Calculations on Dy2Ti3Si4 in P41212 with r²SCAN yield a net moment without 4f moments of 1.38 μB per formula unit, a magnetisation without 4f moments of 0.10 T and a spin polarisation at Fermi level percent without 4f moments of -6.

With r2SCAN+U, we obtain for CeMn3Cr4O12 in Im-3 a mean Bader charge (Ce) of 2.15 e, a mean Bader charge (Mn) of 1.80 e, a mean Bader charge (Cr) of 1.88 e and a mean Bader charge (O) of -1.26 e.